Calculated properties

vdW-DF2 predicts that aniline adsorbed on bare TiN(111), ending in Ti (coverage 1.08 per nm², intact) (remark: the program warned about an electronic state) has a d_min(C_ads-Ti_surf) of 2.11 angstrom.
rev-vdW-DF2 predicts that CO adsorbed on Si-terminated C49-TiSi2(021) (axes a < c < b) has a d_min(C–Ti), adsorbate C to surface Ti of 2.09 angstrom and a r(C–O) within the adsorbate of 1.16 angstrom.